Crystal; System; Theory; Remark; Result
PhSH adsorbed on Si(100)-(2×1), with one OH and one H on each dimer, and every OH on the same side of the row; adsorbed without dissociation, 0.85/nm²; RPBE-D3//r2SCAN+rVV10; not checked against measurements; binding energy to the surface (negative if bound) -0.62 eV
gas-phase dissociative electron attachment e⁻ + SiH2(SMe) → SiH(SMe)⁻ + H; -; CCSD(T)//ωB97X-D3(BJ); not checked against measurements; thermochemical onset at 0 K 1.50 eV